Pb3Hg5S8 (No. 156) by r²SCAN -> computed bandgap energy 0.4 eV
Pb2ScBiO6 (No. 225) by MACE-MPA-0 (machine-learned potential) -> lowest ω_opt(Γ) (< 0 if imaginary) -181.7 cm^-1
Nb3SnC (No. 63), +1% (100) biaxial strain by GGA-PBEsol (remark: doubtful) -> mean density of states in a window of roughly ±0.2 eV centred on EF 0.681 states/eV per atom, strain energy 1.862 meV atom⁻¹
K2CdSiTe4 (No. 121), I-42m ordering, 100% unlike pairs by AM05 -> computed bandgap energy 1.2 eV
La2MnCuSi4 (No. 38) by GGA-PBEsol -> ΔHf -0.6 eV/atom
tin monoselenide (No. 194) by LDA -> mean density of states in a window of roughly ±0.2 eV centred on EF 0.221 states/eV per atom, ⟨vF⟩ 7.155 10⁵ m/s, total-energy difference E − E_I4/mmm 12.12 meV atom⁻¹
TaCu5 (No. 12) by MACE-MPA-0 (machine-learned potential) -> average volume per atom 13 Å3/atom
Sn2BiScSe2S3 (Cm) by PET-OMat-S (machine-learned potential) -> average volume per atom 27 Å3/atom
Mg2TiPb (No. 123), in the Mg2TiHg lattice by GGA-PBEsol -> mean density of states in a window of roughly ±0.2 eV centred on EF 0.610 states/eV per atom, ⟨vF⟩ 3.820 10⁵ m/s, Hill shear modulus 54.30 GPa, isotropic Young's modulus in the Voigt–Reuss–Hill (VRH) scheme 135.4 GPa, single-crystal elastic constant C11 148.2 GPa, single-crystal elastic constant C12 77.30 GPa
CO2 (R-3m) by HSE06+BSE -> median optical transition energy 10.93 eV
Fe3Ir4Si (No. 139) by r²SCAN (remark: not the ground state; doubtful: it relaxed to a cell whose proportions differ from the given one's by over 8%) -> single-crystal elastic constant C13 225.8 GPa, single-crystal elastic constant C33 289.4 GPa, single-crystal elastic constant C44 122.0 GPa, highest spin moment of any atom 3.398 Bohr magnetons, ν (Hill average) 0.338, aggregate compressional wave velocity VP 4.997 km s⁻¹
GaAl3BN5 (No. 160) by PET-OMAD-S (machine-learned potential) -> lowest ω_opt(Γ) (< 0 if imaginary) 107.1 cm^-1